First-principles data

r2SCAN+rVV10//rev-vdW-DF2 run on HI* → H* + I* on I-precovered Ru(0001) (5.9 I atoms/nm²), 1.02 nm² cell (remark: the same calculation in rev-vdW-DF2 missed its lab check on clean surfaces' barriers; the clean surface's value is doubtful; the saddle is mainly another motion than the bond's breaking) finished: ΔΔE_TS (covered − clean, each vs. gas phase) = 0.21 eV
rev-vdW-DF2 run on elementary step MoCl5* → MoCl4* + Cl* on O-covered Mo(110) with 10.7 preadsorbed O atoms per nm², 1.12 nm² cell (remark: this method missed its lab check on clean surfaces' barriers; the layer has a lower arrangement that the search missed; the layer rearranges into a higher form than its reference, and a lower one may exist; the clean surface's value is doubtful; further bonds break past the saddle) finished: ΔΔE_TS (covered − clean, each vs. gas phase) = 4.25 eV
RPBE//rev-vdW-DF2 run on conversion of surface-bound N2H4 to surface-bound NH2NH and one H adatom on Rh(111) with acac preadsorbed at an areal density of 1.3 nm⁻², 1.57 nm² cell, acac: acetylacetonate (remark: the clean surface's cell may differ in width) finished: ΔΔE_TS (covered − clean, each vs. gas phase) = -0.05 eV